Task: estimate the DFT (PBEsol) result for a neutral Hf vacancy in HfTa5C6 (space group P-3m1) (48-atom cell, from the pure elements).
Answer: E_form 6.4 eV